First-principles data

Within DFT-r2SCAN, GdPdTl (space group P-62m) is found to have a permittivity at 633 nm (ε1) of -0.44 and a permittivity at 633 nm (ε2) of 19.
Zr11Sb18 (space group I-42d) was studied in DFT-r2SCAN, where its permittivity at 633 nm (ε1) equals 9.0 and its permittivity at 633 nm (ε2) equals 18.